Simulation summary

near-interface Ga_Si in an a-SiO2/a-InGaZnO4 stack, 1.3 Å into the amorphous SiO2 from interface 1, at a site bonded to 4 O by HISS (remark: one site in one model; shallow levels aren't counted) → lowest-formation-energy charge state with the Fermi level at the valence band edge of amorphous InGaZnO4 1 e, q(EF = E_CBM), a-InGaZnO4 -1 e